With mBEEF, we obtain for tetragonal Au₃NiZr₂ (space group #99) a calculated band gap of 0.0 eV.
With r²SCAN0, we obtain for tetragonal ZnCdGeSe₄ (space group #82) (biaxial ε∥ = -3%, (001) plane) a calculated band gap of 2.7 eV.
With HSE06@PBE, we obtain for rhombohedral PbMgSSe (space group #160) a calculated band gap of 1.2 eV.
With HSE06+D3(BJ), we obtain for rhombohedral yttrium oxide iodide (space group #166) (biaxial ε∥ = -2.4%, (0001) plane) a calculated smallest direct gap of 3.174 eV.
Calculations on KMgBiF6 (space group P312) (at 3 GPa) with SevenNet-0 (machine-learned potential) yield a volume of 16 Å³ per atom.
With LDA, we obtain for tetragonal ZnRh₂Nb (space group #139) (+1.8% [001]/[110] shear strain) a density of states within about 0.2 eV of the Fermi level of 0.379 states/eV per atom and a mean Fermi velocity of 5.528 10⁵ m/s.
With BEEF-vdW, we obtain for monoclinic AlZn₂AgLa₄ (space group #12) (atomic ordering with C2/m symmetry) (remark: doubtful: it includes the strain energy of another functional's geometry) a formation energy of -0.3 eV per atom.
Calculations on orthorhombic NbSrNO₂ (space group #46) with r2SCAN yield a calculated band gap of 1.8 eV. Experiment gives NbSrNO2 (phase not stated) a band gap of 1.8 eV.
Calculations on tetragonal PdPt₄CdSb (space group #123) with HSE06 yield a density of states within about 0.2 eV of the Fermi level of 0.252 states/eV per atom.
With PBEsol, we obtain for rhombohedral NiRuNbSi₃ (space group #160) a formation energy of -0.4 eV per atom.
Calculations on BaZnGa2Ge (space group F222) (I-4m2 order) with PBEsol yield a volume of 22 Å³ per atom.
Calculations on orthorhombic CaSrGeO₄ (space group #63) with rigid-ion Morse (force field) yield a shear modulus (Hill average) of 69.21 GPa, a Young's modulus (Hill average) of 179.0 GPa, a Poisson's ratio (Hill average) of 0.293, a longitudinal speed of sound in a polycrystal of 6.853 km/s, a transverse speed of sound in a polycrystal of 3.707 km/s and an elastic Debye temperature of 531.4 K.